DFT results

Compound & Space group & System & Theory & Remark & Result \\
\hline
Si(100) 2×1 with both atoms of every dimer bearing one H & - & etch step H(g) → H (on its neighbour Ge), with the surface's Si-Ge parted (the first reaction of H• near the Si-Ge back bond of (*Ge)2(*SiH)SiH; Ge in place of two of the site's Si neighbours), A = 1.18 nm² per surface cell & r²SCAN+rVV10 & - & length of the new Ge-H bond in the product 1.56 Å \\
osmium & #194 & slip by 1/3[1̄1̄23] on the (112̄2) plane & PBEsol on r²SCAN geometries & not checked against measurements & unstable stacking fault energy (relaxed only along the normal) 3365 mJ/m² \\
a free-standing (111) film of 8 cation layers cut from monoclinic (P21/c) ZrO2 & - & with 4 H2O taken up on each face per 49 Å² cell & r²SCAN+rVV10 & not checked against measurements & mean bond length of OH bound to 2 cations (at the surface) 2.17 Å; mean Bader charge of OH bound to 2 cations (at the surface) -0.70 e; mean bond length of H2O bound to 1 cation (at the surface) 2.40 Å; mean Bader charge of H2O bound to 1 cation (at the surface) 0.01 e \\
low-density non-crystalline InGaZnO₄ (mass density 4.75 g/cm³) & - & H atom (neighbours In at 2.18 Å (which has 5 O); nearest O at 2.67 and 2.68 Å; H at 0.884 Å) at an O vacancy holding two H (charge +1; as H2; the missing O was bonded to 2 In, 1 Ga and 1 Zn; nearest metals Zn at 2.2 Å, Ga at 2.3 Å, In at 2.6 Å, In at 2.6 Å and Ga at 3.2 Å) & r²SCAN & a learned potential made the glass; this form is never the stable one in HSE06 & net s spin on the atom (in its PAW sphere) 0.065 electrons \\
copper dialuminide & #140 & P_Al center & RPBE + defect scattering theory & not checked against measurements; another form has nearly the same energy & residual resistivity in the dilute limit (averaged over directions) 4.54 μΩ cm per at.% \\
the gas-phase ion-pair formation e⁻ + CHFBr2 → CHBr2⁺ + F⁻ + e⁻ & - & - & B2GP-PLYP-D3(BJ)//ωB97X-D3(BJ) & not checked against measurements & thermochemical threshold energy at 0 K 9.17 eV \\
vanadium aluminium carbide & #194 & vacancy-mediated migration of Cu, substitutional on the Al site, paired with V_Al & optB86b-vdW on r²SCAN geometries & not checked against measurements; activation energies built on it missed their lab check & migration barrier (within the (001) plane) 0.79 eV; top of the highest hop in which the guest moves (above the lowest guest-vacancy pair) 0.76 eV \\
uncovered Ir(111) surface & - & reaction Me* + H* → CH4 (ligand's removal by adsorbed hydrogen; following CH4 → Me* + H*), lateral cell area of 1.02 nm² & r²SCAN+rVV10 & - & zero-point correction to the activation barrier -0.04 eV; zero-point correction to the reaction energy (to the separated products) 0.05 eV \\
clean TiN (100) facet & - & reaction [C5H7O2]* + Zr(NMe2)4 → NMe2* + [C5H7O2]Zr(NMe2)3* (Zr(NMe2)4 = tetrakis(dimethylamido)zirconium) at a full inhibitor layer of acetylacetone (enol) (bound by Hacac → C5H7O2* + ½ H2; 3.4 per nm²), 10 Pa gas pressure, 1.78 nm² cell & transition-state theory on optB88-vdW//r²SCAN+rVV10 & not checked against measurements; from a constrained structure, not a true saddle; its electronic state is in doubt; with estimated vibrations & Arrhenius activation energy of the reaction from the adsorbed state (250 °C) 4.05 eV; log10 of the rate constant of the reaction from the adsorbed state in s⁻¹ (250 °C) -31.5 \\
a-Si₃N₄ with 4.3 NH₂/nm² and 4.3 NH/nm² & - & phenol adsorbed, slab cell with a surface area of 1.16 nm² & r²SCAN+rVV10 & not checked against measurements; one patch of a glass that a learned potential made; the slab has a lower form & molecular adsorption energy (negative if bound) -1.11 eV \\
an isolated pair of neutral Rh and I atoms & - & lowest electronic state found, head-on collision, by centre-of-mass energy & scalar-relativistic LDA & not checked against measurements & distance of closest approach (at 1 eV) 1.855 Å; distance of closest approach (at 3 eV) 1.793 Å; distance of closest approach (at 10 eV) 1.655 Å; distance of closest approach (at 30 eV) 1.466 Å; distance of closest approach (at 100 eV) 1.216 Å; distance of closest approach (at 300 eV) 0.970 Å \\
hydroxylated m-HfO₂ (001) surface, bridging OH density 7.6 nm⁻², following replacement of 0.9 OH nm⁻² by Br & - & reaction OH(surface) + HBr(g) → Br(surface) + H2O(g), A = 1.05 nm² per surface cell & RPBE//r²SCAN+rVV10 & not checked against measurements & mean reaction energy (from zero up to this coverage) -0.23 eV \\